Task: estimate the hybrid DFT (HSE06) result for Mg on In's site near the interface of amorphous HfO2 on amorphous In3GaZn2O8 (1.1 Å into the amorphous In3GaZn2O8 from interface 2, at a site bonded to 6 O) (remark: one site in one model; shallow levels aren't counted).
Answer: stable charge with the Fermi level at the VBM of amorphous In3GaZn2O8 1 e and stable charge with the Fermi level at the CBM of amorphous In3GaZn2O8 -1 e

Q: What does DFT (r2SCAN) give for Zn on Al's site near the interface of amorphous Al2O3 on amorphous In3GaZn2O8 (1.3 Å into the amorphous Al2O3 from interface 1, at a site bonded to 4 O) (remark: one site in one model; shallow levels aren't counted)?
A: The stable charge with the Fermi level at the VBM of amorphous In3GaZn2O8 is 0.00 e and the stable charge with the Fermi level at the CBM of amorphous In3GaZn2O8 is -1 e.